| compound | space group | theory | result |
|---|---|---|---|
| C8H16Cl3N4S2Sb | P-1, triclinic | r2SCAN+rVV10 | electrons per atom (filled shells, N 2p) 3.6; band centre from the valence band top (filled shells, N 2p) -5.74 eV; electrons per atom (filled shells, H 1s) 0.6; band centre from the valence band top (filled shells, H 1s) -5.87 eV; electrons per atom (filled shells, Sb 5s) 1.9; band centre from the valence band top (filled shells, Sb 5s) -7.36 eV |
| Ti5Ru4Ir | P4/mmm, tetragonal | r²SCAN | plasma frequency 3.91 eV; rms Fermi velocity 4.98 ×10⁵ m/s; resistivity times mean free path 16.8 ×10⁻¹⁶ Ω m²; lowest plasma frequency 3.56 eV; highest plasma frequency 4.07 eV; resistivity times mean free path along best axis 15.2 ×10⁻¹⁶ Ω m² |
| TlMgPO4·6H2O | Pmn21 | r2SCAN+rVV10 | hole density of states mass 17 m_e; effective density of valence states at 300 K 1.8e+21 per cm³; distance to the next valence band 0.00 eV |
| TiTaSbO6 | P-31c | r2SCAN with spin–orbit coupling | r2SCAN gap with the coupling 1.09 eV |
| Cs2PbGeCl6 | Fm-3m | r2SCAN+rVV10 | nearest neighbours (Ge–Cl) 2.61 Å; nearest neighbours (Pb–Cl) 2.82 Å; nearest neighbours (Cs–Cl) 3.84 Å |
| sodium iron double tungstate (NaFeW2O8) | P2/c, monoclinic | r2SCAN+U | energy above hull 0.0 meV/atom; density 6.76 g/cm³ |
| W3MoTe6Se2 | P-6m2, hexagonal | r2SCAN+rVV10 | elastic constant (C11) 152 GPa; elastic constant (C12) 30.7 GPa; elastic constant (C13) 11.3 GPa; elastic constant (C33) 45.5 GPa; elastic constant (C44) 17.9 GPa |
| NiTe4O12 | P1, triclinic | r2SCAN+U | effective density of valence states at 300 K 6.5e+19 per cm³; distance to the next valence band of its spin 1.05 eV; distance to the valence top of the other spin 0.01 eV |